Simulation summary

Task: estimate the rev-vdW-DF2 result for tetragonal W3VHf2 in P4/mmm, #123.
Answer: density of states within about 0.2 eV of the Fermi energy 1.314 states/eV per atom